First-principles data

compound, space group, case, method, result
Sc4La4Ge4CN, "Cmmm, #65", -, DFT-PBEsol, ΔHf -1.06 eV/atom
Co3Fe2Ge(10-10) slab, "P-3m1, #164", film 10.3 angstroms in thickness, DFT-r2SCAN, average nearest-neighbour interatomic distance 2.406 angstrom; film thickness measured between the outermost atomic centers 9.271 angstrom; smallest interatomic separation 2.322 angstrom